NbIrSe4 (space group Cm, monoclinic) by r2SCAN+rVV10 -> E_above_hull 10 meV per atom, cohesive energy (E_coh) 4.94 eV/atom, mass density 7.60 g/cm^3, formation energy with SOC -0.742 eV/atom